First-principles data

Calculations on a (110)-oriented surface of orthorhombic Sc3Si (Pnma) (8.2 Å film) with LDA (VWN) (remark: doubtful: it includes the strain energy of another functional's geometry) yield a surface formation energy of 1.5 J m-2.
With PBEsol, we obtain for a (001)-oriented surface of tetragonal Ti6CN2 (P4_2/mnm) (18.2 Å film) a N(E) within ~0.2 eV of EF of 0.720 states/eV per atom.